Computed values

Q: What does PBEsol+D3(BJ) give for a (100)-oriented surface of Bi1 In1 Se3 [Pnma] (4.9 Å thick film)?
A: The E_vac − E_CBM is 4.7 eV.

Q: What does PBEsol give for a (010)-oriented surface of As4 Ba2 In2 Sr1 [C2/m] (4.3 Å thick film)?
A: The E_vac − E_CBM is 2.7 eV.

Task: estimate the LDA result for a (100)-oriented surface of ordered Cd0.8Hg0.2S0.8Te0.2 [Imm2] (8.5 Å thick film).
Answer: E_vac − E_CBM 4.5 eV

Task: estimate the HSE12s result for a (010)-oriented surface of Mg6 S5 Se1 [C2/m] (5.5 Å thick film).
Answer: E_vac − E_CBM 3.6 eV

Q: What does optB86b-vdW give for a (110)-oriented surface of zinc blende ZnTe (8.6 Å thick film)?
A: The E_vac − E_CBM is 3.6 eV.
Measurements on ZnTe (F-43m) find an electron affinity of 3.5 eV (approximate value).

Q: What does r²SCAN+rVV10 give for a (010)-oriented surface of Bi2 Fe1 Hf1 O6 [P2_1/c] (6.0 Å thick film)?
A: The E_vac − E_CBM is 3.5 eV.

Task: estimate the HSE06 result for a two-dimensional crystal of Al1 Na1 P2 Se6.
Answer: E_vac − E_CBM 3.6 eV

Q: What does r²SCAN+D3(BJ)-ATM give for a sheet of ZrS2Br2 [C2/m] (1 layer)?
A: The E_vac − E_CBM is 4.5 eV.